First-principles data

crystal; system; method; remark; transition-state energy relative to the separated reactants [eV]; reaction barrier from the adsorbed state [eV]; ΔE_rxn (separated reactants → adsorbed products) [eV]; energy of the separated products relative to the separated reactants [eV]
amorphous SiO2 with 4.1 OH/nm²; "reaction O-[C3H9Si]* + Zr(NMe2)4 → O-Zr(NMe2)3* + [C3H9Si]NMe2 (Zr(NMe2)4 = tetrakis(dimethylamido)zirconium) at a full inhibitor layer of (dimethylamino)trimethylsilane (bound by SiMe3(NMe2) + H* → SiC3H9* + C2H7N; 2.8 per nm²), 1.45 nm² surface unit cell"; optB88-vdW//r²SCAN+rVV10; "not checked against measurements; one patch of a glass that a learned potential made; the slab has a lower form"; 1.21; 2.22; -0.08; -0.68